Relaxed structures from a DFT study of interstitial F at the Frank partial of vacancy type in Si (Fd-3m)

They can include metastable forms and reference structures, such as a clean host or a free molecule. Learned potentials proposed many of the starting structures, and made any amorphous part.

The defect in the dipole's cell (FSi616, charge -1), relaxed in r2SCAN:
617
Lattice="21.269 -20.057 -2.2998 19.0102 20.057 1.6686 0 0 15.3992" pbc="T T T"
Si 31.876 -7.068 -0.551
Si 34.038 -6.039 -0.586
Si 29.609 -3.617 -0.563
Si 34.059 -3.642 -0.612
Si 36.289 -2.778 -0.625
F 29.415 -1.831 -0.542
Si 22.996 -13.401 -0.36
Si 23.024 -11.053 -0.363
Si 29.714 -10.618 -0.444
Si 25.251 -10.204 -0.392
Si 25.27 -7.856 -0.389
Si 20.747 -7.298 -0.355
Si 27.458 -6.909 -0.428
Si 27.445 -4.565 -0.404
Si 22.944 -4.219 -0.357
Si 18.6 -1.135 -0.364
Si 18.444 -17.271 -0.339
Si 20.715 -16.526 -0.347
Si 20.741 -14.178 -0.34
Si 16.197 -13.306 -0.303
Si 16.208 -10.947 -0.294
Si 18.49 -10.335 -0.328
Si 18.506 -8.017 -0.335
Si 14.021 -6.878 -0.291
Si 20.739 -4.991 -0.349
Si 14.038 -4.545 -0.326
Si 16.345 -4.168 -0.341
Si 22.77 -1.937 -0.292
Si 11.76 -9.708 -0.195
Si 11.73 -7.323 -0.162
Si 24.881 -1.114 -0.217
Si 7.359 -6.055 -0.083
Si 24.795 1.152 -0.107
Si 7.392 -3.64 -0.042
Si 9.661 -2.89 -0.047
Si 2.821 -0.388 0.042
Si 7.308 0.431 0.131
Si 27.058 1.428 0.057
Si 9.544 -0.354 0.244
Si 30.787 0.52 1.114
Si 32.978 -0.401 1.177
Si 32.918 -2.853 1.305
Si 13.18 -1.367 1.278
Si 39.71 -0.38 1.302
Si 37.468 0.402 1.276
Si 30.745 -6.396 1.399
Si 30.798 -3.993 1.398
Si 15.459 -1.135 1.436
Si 30.644 2.994 1.388
Si 32.915 3.693 1.365
Si 32.934 6.102 1.405
Si 26.367 -13.279 1.541
Si 26.399 -10.907 1.531
Si 28.579 -9.915 1.494
Si 28.622 -7.536 1.494
Si 24.13 -7.156 1.546
Si 15.423 1.13 1.534
Si 28.551 7.367 1.489
Si 28.521 9.751 1.522
Si 21.862 -17.292 1.575
Si 24.119 -16.5 1.57
Si 17.322 -14.117 1.614
Si 24.141 -14.14 1.563
Si 19.6 -13.423 1.59
Si 19.627 -11.084 1.593
Si 21.882 -10.324 1.567
Si 15.113 -10.089 1.64
Si 21.902 -7.991 1.567
Si 15.111 -7.745 1.628
Si 17.403 -7.24 1.594
Si 17.424 -4.942 1.584
Si 24.128 -4.827 1.561
Si 19.644 -4.226 1.579
Si 26.319 -3.884 1.551
Si 12.967 -3.654 1.597
Si 19.616 -1.92 1.569
Si 21.761 -1.15 1.631
Si 17.53 1.953 1.608
Si 26.261 6.918 1.616
Si 21.795 10.358 1.649
Si 24.077 10.98 1.616
Si 24.094 13.341 1.625
Si 12.838 -10.638 1.711
Si 26.081 -1.588 1.71
Si 21.68 1.151 1.688
Si 17.348 4.232 1.68
Si 23.943 4.191 1.662
Si 12.761 4.427 1.74
Si 26.247 4.587 1.65
Si 19.549 5.008 1.671
Si 19.538 7.315 1.677
Si 14.978 7.815 1.714
Si 21.779 8.04 1.656
Si 15.013 10.175 1.715
Si 17.242 11.047 1.686
Si 17.278 13.399 1.681
Si 19.533 14.186 1.661
Si 19.565 16.536 1.667
Si 21.837 17.287 1.66
Si 8.413 -6.994 1.827
Si 10.658 -6.367 1.788
Si 10.662 -3.951 1.838
Si 23.817 1.921 1.798
Si 12.79 6.804 1.755
Si 10.555 10.588 1.768
Si 3.977 -3.556 1.91
Si 6.247 -2.808 1.9
Si 3.991 2.788 1.944
Si 10.687 3.141 1.933
Si 6.224 3.645 1.936
Si 6.236 6.035 1.911
Si 8.409 7.038 1.879
Si 6.194 -0.396 2.031
Si 27.678 0.134 2.008
Si 3.957 0.398 1.98
Si 10.561 0.676 2.226
Si 29.728 -0.651 2.899
Si 12.602 -0.121 3.146
Si 34.095 0.418 3.135
Si 34.057 -3.638 3.236
Si 29.585 -3.142 3.232
Si 36.289 -2.779 3.225
Si 36.328 -0.387 3.185
Si 31.883 -7.084 3.322
Si 34.039 -6.036 3.261
Si 34.039 2.835 3.273
Si 36.308 3.576 3.261
Si 31.871 7.033 3.348
Si 29.72 -10.621 3.413
Si 27.482 -6.823 3.423
Si 27.527 -4.447 3.44
Si 16.457 -1.898 3.382
Si 29.622 4.008 3.352
Si 29.623 6.416 3.392
Si 18.445 -17.273 3.509
Si 20.716 -16.525 3.503
Si 20.744 -14.176 3.51
Si 22.998 -13.395 3.491
Si 16.187 -13.316 3.547
Si 23.031 -11.044 3.487
Si 18.485 -10.34 3.523
Si 25.259 -10.181 3.459
Si 18.502 -8.022 3.517
Si 25.297 -7.824 3.461
Si 20.743 -7.302 3.497
Si 20.735 -4.994 3.502
Si 14.038 -4.545 3.524
Si 16.345 -4.168 3.509
Si 22.937 -4.222 3.495
Si 18.601 -1.135 3.485
Si 18.532 1.166 3.539
Si 14.213 1.587 3.453
Si 25.17 7.779 3.545
Si 25.17 10.122 3.533
Si 27.443 10.678 3.464
Si 16.202 -10.954 3.557
Si 14.021 -6.878 3.558
Si 22.761 -1.941 3.561
Si 24.871 -1.124 3.631
Si 20.672 1.937 3.604
Si 27.319 3.683 3.569
Si 13.961 3.873 3.64
Si 20.645 4.243 3.592
Si 16.151 4.826 3.615
Si 22.864 4.964 3.587
Si 16.145 7.154 3.632
Si 22.882 7.262 3.578
Si 18.374 7.998 3.606
Si 18.394 10.331 3.606
Si 13.872 10.895 3.646
Si 20.649 11.098 3.579
Si 13.91 13.272 3.635
Si 20.68 13.437 3.582
Si 16.134 14.143 3.609
Si 22.957 14.14 3.558
Si 16.161 16.506 3.601
Si 18.418 17.301 3.595
Si 11.76 -9.711 3.654
Si 11.731 -7.325 3.687
Si 24.835 1.144 3.727
Si 11.653 7.496 3.692
Si 11.698 9.883 3.69
Si 7.358 -6.052 3.768
Si 7.392 -3.637 3.809
Si 9.661 -2.888 3.805
Si 9.554 6.313 3.803
Si 2.82 -0.388 3.893
Si 0.575 0.39 3.867
Si 27.113 1.39 3.875
Si 7.362 2.864 3.864
Si 9.54 3.886 3.852
Si 7.31 0.431 3.982
Si 9.545 -0.355 4.094
Si 30.741 0.374 4.901
Si 32.977 -0.416 5.029
Si 13.182 -1.367 5.129
Si 37.462 0.401 5.124
Si 30.722 -6.312 5.22
Si 30.747 -3.88 5.165
Si 32.921 -2.848 5.153
Si 39.706 -0.38 5.151
Si 30.624 2.918 5.221
Si 32.891 3.667 5.213
Si 28.579 -9.894 5.338
Si 28.629 -7.507 5.332
Si 15.461 -1.135 5.287
Si 32.922 6.084 5.255
Si 28.55 7.366 5.338
Si 21.865 -17.29 5.425
Si 24.12 -16.497 5.419
Si 24.143 -14.136 5.412
Si 19.6 -13.422 5.439
Si 26.37 -13.271 5.389
Si 19.629 -11.083 5.442
Si 26.404 -10.897 5.378
Si 21.884 -10.32 5.417
Si 21.907 -7.987 5.416
Si 17.4 -7.241 5.444
Si 24.137 -7.147 5.392
Si 17.422 -4.943 5.435
Si 24.138 -4.818 5.407
Si 19.642 -4.227 5.43
Si 26.329 -3.868 5.383
Si 12.967 -3.654 5.447
Si 19.613 -1.921 5.421
Si 15.419 1.13 5.384
Si 28.52 9.749 5.37
Si 17.323 -14.119 5.463
Si 15.11 -10.091 5.489
Si 15.109 -7.747 5.478
Si 21.757 -1.153 5.483
Si 21.696 1.149 5.532
Si 17.525 1.953 5.457
Si 17.347 4.233 5.53
Si 23.944 4.184 5.51
Si 26.248 4.572 5.492
Si 19.549 5.008 5.52
Si 26.263 6.907 5.46
Si 19.538 7.315 5.526
Si 21.778 8.041 5.505
Si 21.795 10.359 5.499
Si 17.241 11.046 5.535
Si 24.076 10.983 5.464
Si 24.093 13.343 5.474
Si 17.277 13.399 5.532
Si 19.533 14.186 5.512
Si 19.564 16.536 5.517
Si 21.837 17.286 5.51
Si 12.836 -10.642 5.561
Si 10.659 -6.369 5.636
Si 26.08 -1.579 5.561
Si 23.839 1.912 5.632
Si 12.76 4.425 5.591
Si 12.788 6.803 5.606
Si 14.977 7.814 5.565
Si 15.012 10.175 5.566
Si 10.563 10.578 5.631
Si 8.414 -6.995 5.676
Si 10.662 -3.952 5.687
Si 8.413 7.037 5.732
Si 3.976 -3.556 5.76
Si 6.246 -2.807 5.751
Si 3.959 0.398 5.829
Si 3.994 2.789 5.795
Si 10.685 3.14 5.784
Si 6.226 3.646 5.787
Si 6.239 6.036 5.763
Si 6.194 -0.397 5.881
Si 27.686 0.137 5.857
Si 10.561 0.675 6.076
Si 29.727 -0.663 6.77
Si 36.325 -0.386 7.036
Si 12.602 -0.12 6.996
Si 34.091 0.416 6.981
Si 31.86 -7.044 7.146
Si 34.033 -6.033 7.111
Si 34.052 -3.639 7.083
Si 29.602 -3.131 7.085
Si 36.285 -2.779 7.074
Si 34.037 2.827 7.116
Si 36.307 3.575 7.109
Si 16.459 -1.898 7.233
Si 29.623 3.988 7.181
Si 29.62 6.406 7.236
Si 31.866 7.028 7.197
Si 23.002 -13.389 7.34
Si 23.037 -11.037 7.336
Si 29.716 -10.61 7.256
Si 25.265 -10.17 7.307
Si 25.305 -7.809 7.308
Si 20.745 -7.301 7.345
Si 27.495 -6.803 7.268
Si 27.531 -4.422 7.282
Si 22.942 -4.221 7.342
Si 18.604 -1.135 7.339
Si 14.213 1.586 7.305
Si 27.444 10.677 7.311
Si 18.447 -17.271 7.358
Si 20.717 -16.522 7.352
Si 20.746 -14.173 7.358
Si 16.187 -13.317 7.395
Si 16.202 -10.955 7.405
Si 18.485 -10.34 7.372
Si 18.503 -8.021 7.365
Si 14.021 -6.878 7.408
Si 20.739 -4.993 7.351
Si 14.038 -4.545 7.373
Si 16.345 -4.167 7.359
Si 22.765 -1.94 7.413
Si 18.534 1.165 7.383
Si 20.675 1.936 7.442
Si 27.32 3.682 7.417
Si 20.645 4.243 7.44
Si 22.863 4.962 7.433
Si 22.882 7.261 7.425
Si 25.17 7.781 7.386
Si 25.169 10.123 7.379
Si 20.649 11.098 7.429
Si 20.679 13.437 7.432
Si 22.957 14.139 7.408
Si 18.415 17.3 7.444
Si 11.76 -9.71 7.504
Si 11.73 -7.324 7.537
Si 24.874 -1.119 7.485
Si 13.961 3.872 7.491
Si 16.151 4.825 7.466
Si 16.146 7.154 7.482
Si 11.656 7.49 7.548
Si 18.374 7.998 7.456
Si 11.701 9.875 7.549
Si 18.394 10.331 7.455
Si 13.871 10.895 7.497
Si 13.906 13.274 7.486
Si 16.133 14.143 7.461
Si 16.159 16.506 7.451
Si 7.358 -6.054 7.617
Si 24.834 1.147 7.578
Si 7.392 -3.639 7.658
Si 9.661 -2.889 7.652
Si 2.821 -0.388 7.741
Si 0.578 0.391 7.714
Si 27.112 1.391 7.723
Si 7.361 2.862 7.715
Si 9.54 3.883 7.704
Si 9.555 6.309 7.656
Si 7.308 0.431 7.832
Si 9.545 -0.354 7.944
Si 30.744 0.378 8.748
Si 32.976 -0.416 8.88
Si 30.748 -3.881 9.021
Si 32.918 -2.852 9.005
Si 13.18 -1.368 8.978
Si 39.713 -0.379 8.998
Si 37.472 0.403 8.968
Si 30.722 -6.31 9.074
Si 15.458 -1.135 9.136
Si 30.625 2.911 9.054
Si 32.892 3.661 9.058
Si 32.923 6.08 9.103
Si 26.369 -13.27 9.238
Si 26.403 -10.896 9.227
Si 28.578 -9.892 9.186
Si 28.628 -7.505 9.181
Si 24.139 -7.145 9.24
Si 26.331 -3.863 9.231
Si 15.424 1.13 9.233
Si 28.55 7.367 9.182
Si 28.521 9.75 9.219
Si 21.863 -17.29 9.274
Si 24.12 -16.497 9.269
Si 17.323 -14.118 9.311
Si 24.143 -14.136 9.261
Si 19.601 -13.421 9.288
Si 19.63 -11.082 9.291
Si 21.885 -10.319 9.265
Si 15.113 -10.089 9.338
Si 21.909 -7.986 9.265
Si 15.111 -7.746 9.327
Si 17.402 -7.239 9.293
Si 17.425 -4.941 9.284
Si 24.14 -4.816 9.257
Si 19.645 -4.226 9.279
Si 12.967 -3.655 9.297
Si 19.621 -1.92 9.274
Si 21.767 -1.151 9.338
Si 17.531 1.952 9.306
Si 26.243 4.59 9.329
Si 26.259 6.92 9.304
Si 21.795 10.358 9.348
Si 24.077 10.98 9.314
Si 24.094 13.34 9.324
Si 12.838 -10.639 9.409
Si 26.091 -1.572 9.415
Si 21.683 1.15 9.376
Si 17.348 4.232 9.38
Si 23.941 4.189 9.359
Si 12.763 4.423 9.442
Si 19.55 5.007 9.369
Si 19.539 7.315 9.376
Si 14.979 7.816 9.415
Si 21.779 8.039 9.354
Si 15.014 10.176 9.415
Si 17.244 11.047 9.386
Si 17.278 13.399 9.381
Si 19.533 14.186 9.361
Si 19.565 16.536 9.367
Si 21.837 17.287 9.36
Si 8.413 -6.995 9.526
Si 10.658 -6.368 9.487
Si 10.662 -3.951 9.537
Si 23.821 1.917 9.471
Si 12.793 6.8 9.458
Si 10.552 10.606 9.469
Si 3.977 -3.557 9.609
Si 6.247 -2.809 9.6
Si 3.992 2.789 9.644
Si 10.688 3.138 9.634
Si 6.225 3.648 9.636
Si 6.238 6.038 9.611
Si 8.411 7.044 9.579
Si 6.194 -0.397 9.731
Si 27.69 0.154 9.711
Si 3.957 0.399 9.679
Si 10.562 0.674 9.926
Si 29.724 -0.656 10.618
Si 12.603 -0.121 10.845
Si 34.114 0.413 10.82
Si 34.059 -3.64 10.929
Si 29.577 -3.136 10.934
Si 36.292 -2.779 10.925
Si 36.343 -0.389 10.88
Si 31.872 -7.061 10.985
Si 34.038 -6.035 10.96
Si 34.04 2.828 10.966
Si 36.308 3.576 10.957
Si 29.622 4 11.015
Si 31.87 7.031 11.043
Si 29.719 -10.617 11.099
Si 27.483 -6.819 11.116
Si 27.525 -4.442 11.129
Si 16.456 -1.898 11.081
Si 29.623 6.413 11.08
Si 18.445 -17.272 11.207
Si 20.716 -16.524 11.202
Si 20.745 -14.175 11.208
Si 22.999 -13.393 11.189
Si 16.194 -13.309 11.245
Si 23.032 -11.042 11.185
Si 18.489 -10.336 11.221
Si 25.26 -10.178 11.156
Si 18.506 -8.017 11.215
Si 25.299 -7.82 11.157
Si 20.747 -7.298 11.194
Si 20.741 -4.99 11.201
Si 14.038 -4.545 11.223
Si 16.345 -4.168 11.208
Si 22.946 -4.218 11.192
Si 18.6 -1.134 11.185
Si 18.536 1.166 11.236
Si 14.216 1.585 11.154
Si 25.171 7.777 11.24
Si 25.17 10.12 11.231
Si 27.443 10.676 11.161
Si 16.206 -10.949 11.255
Si 14.021 -6.878 11.258
Si 22.782 -1.936 11.269
Si 24.899 -1.118 11.347
Si 20.678 1.937 11.296
Si 27.313 3.731 11.258
Si 13.963 3.871 11.341
Si 20.645 4.244 11.291
Si 16.152 4.825 11.315
Si 22.863 4.964 11.284
Si 16.147 7.154 11.332
Si 22.882 7.262 11.276
Si 18.375 7.998 11.306
Si 18.395 10.331 11.306
Si 13.872 10.897 11.345
Si 20.65 11.098 11.279
Si 13.906 13.274 11.331
Si 20.68 13.437 11.281
Si 16.133 14.142 11.308
Si 22.957 14.138 11.257
Si 16.16 16.505 11.298
Si 18.417 17.301 11.293
Si 11.761 -9.711 11.352
Si 11.731 -7.325 11.386
Si 24.803 1.15 11.416
Si 11.654 7.498 11.39
Si 11.697 9.886 11.383
Si 7.358 -6.054 11.467
Si 7.392 -3.639 11.509
Si 9.661 -2.889 11.505
Si 27.065 1.455 11.525
Si 9.556 6.312 11.501
Si 2.82 -0.388 11.592
Si 0.576 0.391 11.565
Si 7.363 2.864 11.563
Si 9.54 3.886 11.55
Si 7.309 0.43 11.681
Si 9.544 -0.356 11.794
Si 30.852 0.481 12.476
Si 33.025 -0.418 12.727
Si 30.774 -3.924 12.828
Si 13.181 -1.367 12.829
Si 37.467 0.402 12.823
Si 30.735 -6.352 12.919
Si 32.936 -2.852 12.858
Si 39.709 -0.38 12.851
Si 30.646 2.97 12.9
Si 32.914 3.686 12.908
Si 28.581 -9.908 13.031
Si 28.624 -7.524 13.023
Si 15.459 -1.136 12.986
Si 32.929 6.098 12.954
Si 28.551 7.364 13.033
Si 21.863 -17.29 13.124
Si 24.119 -16.499 13.118
Si 24.142 -14.139 13.11
Si 19.603 -13.419 13.138
Si 26.369 -13.276 13.086
Si 19.631 -11.079 13.14
Si 26.401 -10.903 13.074
Si 21.887 -10.318 13.115
Si 21.909 -7.983 13.114
Si 17.403 -7.239 13.143
Si 24.14 -7.144 13.089
Si 17.424 -4.941 13.133
Si 24.143 -4.809 13.108
Si 19.644 -4.226 13.128
Si 26.345 -3.861 13.078
Si 12.967 -3.654 13.147
Si 19.615 -1.92 13.119
Si 15.424 1.129 13.083
Si 28.522 9.748 13.067
Si 17.326 -14.112 13.162
Si 15.112 -10.089 13.189
Si 15.111 -7.745 13.177
Si 21.759 -1.15 13.181
Si 21.689 1.152 13.232
Si 17.531 1.953 13.156
Si 17.348 4.232 13.23
Si 23.942 4.191 13.211
Si 26.245 4.585 13.198
Si 19.55 5.008 13.22
Si 26.261 6.917 13.163
Si 19.539 7.315 13.226
Si 21.779 8.04 13.205
Si 21.795 10.358 13.199
Si 17.241 11.046 13.235
Si 24.078 10.98 13.164
Si 24.093 13.341 13.174
Si 17.276 13.399 13.231
Si 19.533 14.186 13.211
Si 19.564 16.536 13.216
Si 21.837 17.286 13.209
Si 12.837 -10.636 13.261
Si 10.66 -6.37 13.336
Si 26.129 -1.559 13.281
Si 23.829 1.92 13.332
Si 12.761 4.425 13.289
Si 12.789 6.803 13.303
Si 14.977 7.815 13.264
Si 15.012 10.176 13.265
Si 10.557 10.593 13.314
Si 8.414 -6.997 13.375
Si 10.662 -3.953 13.387
Si 8.412 7.04 13.426
Si 3.976 -3.557 13.459
Si 6.246 -2.808 13.451
Si 27.62 0.295 13.52
Si 3.958 0.399 13.528
Si 3.993 2.789 13.493
Si 10.685 3.141 13.483
Si 6.226 3.646 13.485
Si 6.239 6.037 13.459
Si 6.194 -0.397 13.58
Si 10.562 0.675 13.776
Si 29.746 -0.048 14.406
Si 36.332 -0.385 14.738
Si 12.603 -0.12 14.695
Si 34.105 0.429 14.685
Si 34.042 2.841 14.818
Si 36.313 3.581 14.808
Si 16.457 -1.898 14.932
Si 29.626 4.002 14.884
Si 29.62 6.417 14.937
Si 31.868 7.035 14.896
Si 14.215 1.587 15.003
Si 27.445 10.674 15.011
Si 18.535 1.166 15.086
Si 20.677 1.937 15.149
Si 27.319 3.704 15.128
Si 20.645 4.244 15.142
Si 22.863 4.963 15.136
Si 22.883 7.262 15.127
Si 25.171 7.779 15.094
Si 25.17 10.122 15.082
Si 20.65 11.098 15.129
Si 20.679 13.437 15.131
Si 22.957 14.138 15.107
Si 18.417 17.301 15.144
Si 13.961 3.873 15.19
Si 16.151 4.825 15.165
Si 16.146 7.154 15.181
Si 11.653 7.495 15.241
Si 18.375 7.998 15.155
Si 11.696 9.883 15.235
Si 18.394 10.331 15.155
Si 13.87 10.896 15.196
Si 13.907 13.273 15.183
Si 16.134 14.143 15.16
Si 16.161 16.506 15.15
Si 0.577 0.391 15.416
Si 7.36 2.863 15.414
Si 9.539 3.885 15.401
Si 9.553 6.311 15.352
